Simulation summary

According to r2SCAN and HSE06, monoclinic Li₃RuO₄ (P2/c) has a strongest infrared line of 518 cm-1, a strongest infrared line's intensity of 794 km/mol, a total infrared intensity of 6748 km/mol and a highest polar longitudinal frequency of 778 cm-1. At the r2SCAN and HSE06 level, monoclinic CaAg(SeO₃)₂ (C2/c) shows a strongest infrared line of 633 cm-1, a strongest infrared line's intensity of 2357 km/mol, a total infrared intensity of 5897 km/mol and a highest polar longitudinal frequency of 870 cm-1.